First-principles data

Task: estimate the SevenNet-0+D3(BJ) (machine-learned potential) result for a neutral vacancy on the arsenic sublattice (V_As) in tetragonal In3PAs2 (No. 119) (under -1.5% of biaxial strain in the (001) plane, 30-atom cell, from the pure elements).
Answer: formation energy 1.3 eV

Q: What does CHGNet 0.3.0 (machine-learned potential) give for a neutral Si vacancy in Si (R-3m) (under +1% of biaxial strain in the (111) plane, 32-atom cell, from the pure elements)?
A: The formation energy is 0.9 eV.
Measurements on Si (Fd-3m) find a vacancy formation energy of 4 eV (high-purity bulk, sealed in hydrogen atmosphere).

Q: What does PBE give for a neutral Ru vacancy in B2 TiRu (Pm-3m) (32-atom cell, Ru-rich)?
A: The formation energy is 2.7 eV.

Q: What does PBEsol give for a neutral As vacancy (site 3 of 4) in In4AlGaAs6 (Cm) (36-atom cell, from the pure elements)?
A: The formation energy is 2.3 eV.

Task: estimate the r²SCAN result for a neutral vacancy on the strontium sublattice (V_Sr) in trigonal strontium cerate (No. 156) (45-atom cell, from the pure elements) (remark: doubtful: it includes the strain energy of another functional's geometry).
Answer: formation energy 9.6 eV

Task: estimate the PBEsol result for a neutral P vacancy (site 1 of 2) in BP (P-6m2) (36-atom cell, P-rich) (remark: doubtful: it includes the strain energy of another functional's geometry).
Answer: formation energy 6.7 eV

Task: estimate the PBEsol result for a neutral vacancy on the oxygen sublattice (V_O) (site 2 of 4) in tetragonal Hf3ZrO8 (No. 115) (48-atom cell, from the pure elements).
Answer: formation energy 6.0 eV

Task: estimate the PBE result for a neutral vacancy on the bromine sublattice (V_Br) in monoclinic K5Cl3Br2 (No. 12) (30-atom cell, from the pure elements) (remark: doubtful).
Answer: formation energy 4.1 eV

Q: What does SevenNet-0 (machine-learned potential) give for neutral interstitial carbon (C_i) in orthorhombic Nb2CN (No. 44) (32-atom cell, from the pure elements)?
A: The formation energy is 1.7 eV.

Q: What does r²SCAN give for neutral interstitial silicon (Si_i) in tetragonal Mg2SnSiN4 (No. 82) (32-atom cell, from the pure elements) (remark: doubtful: it includes the strain energy of another functional's geometry)?
A: The formation energy is 5.3 eV.

Task: estimate the PET-OMat-S+D3(BJ) (machine-learned potential) result for a neutral vacancy on the lithium sublattice (V_Li) (site 2 of 2) in monoclinic Li3AlGa2S3Se3 (No. 8) (36-atom cell, from the pure elements).
Answer: formation energy 2.5 eV

Task: estimate the PET-OMat-S+D3(BJ) (machine-learned potential) result for a neutral As vacancy in InGa2P2As (Cm) (36-atom cell, from the pure elements).
Answer: formation energy 2.9 eV

Q: What does WC give for the neutral lithium interstitial (Li_i) in corundum-type gallium oxide (40-atom cell, O-rich) (remark: doubtful: it includes the strain energy of another functional's geometry)?
A: The formation energy is 0.7 eV.

Task: estimate the PBE result for a neutral vacancy on the nitrogen sublattice (V_N) (next to 6 Ta) in hexagonal TaNbN2 (No. 187) (32-atom cell, from the pure elements).
Answer: formation energy 4.6 eV

Task: estimate the PET-OMAD-S+D3(BJ) (machine-learned potential) result for a neutral vacancy on the zinc sublattice (V_Zn) in rhombohedral HgZnTe2 (No. 160) (28-atom cell, from the pure elements).
Answer: formation energy 1.6 eV

Task: estimate the LDA result for a neutral vacancy on the arsenic sublattice (V_As) (site 1 of 5) in trigonal Al6PAs5 (No. 156) (36-atom cell, from the pure elements).
Answer: formation energy 3.9 eV